Calculated properties

NaCl₂ (sodium chloride) (I4/mmm, tetragonal) | DFT (r2SCAN) | volume 27 A^3/atom
ScTl₂InCl₆ (scandium thallium indium chloride) (R3, rhombohedral) | rev-vdW-DF2 (remark: doubtful: it includes the strain energy of another functional's geometry) | E_f -1.6 eV/atom
WRuAl intermetallic (I4mm, tetragonal) | PET-MAD-S 1.6 (machine-learned potential) | lowest zone-center optical phonon frequency (negative if imaginary) 173.5 cm^-1
NbTiSi4 (C2/m) | HISS | bulk elastic modulus 180 GPa
InAl6Sb3As4 (C2/m), at 8 GPa | DFT-PBEsol | volume 19 A^3/atom
In2Ga3N5 (R3m) | DFT-PBEsol | elastic modulus C33 335.9 GPa | elastic modulus C44 59.49 GPa | polycrystalline Poisson's ratio ν (Hill average) 0.300 | calculated Vickers hardness (empirical relation) 11.11 GPa | aggregate compressional wave velocity V_P 6.294 km/s | aggregate shear-wave velocity V_S 3.362 km/s
BaMgPF (P4/nmm, tetragonal), fixed BaMgAsF cell | DFT-PBEsol | computed electronic band gap 1.7 eV
Mg₂HgO₃ (magnesium mercury oxide) (Cmcm, orthorhombic) | PET-OMat-S (machine-learned potential) | bulk elastic modulus 124 GPa